Computed values

At the r2SCAN meta-GGA level, Mo self-diffusion in bulk bcc Mo (remark: this method missed its lab check) shows a migration barrier of the Mo vacancy of 1.35 eV and a migration barrier of the Mo self-interstitial of 0.04 eV.